Computed values

- HfCl4 adsorbed on the clean β-Mo2N(001) surface, undissociated, 0.69 molecules/nm²: rev-vdW-DF2 (remark: the surface is metastable, as it has a lower form) min. d(Hf–Mo), adsorbate Hf to surface Mo 2.93 angstrom
- HfBr4 on clean Mo(110), undissociated, 0.89 molecules/nm²: vdW-DF2 (remark: partly dissociated, with a bond stretched by over 18%) min. d(Hf–Mo), adsorbate Hf to surface Mo 2.83 angstrom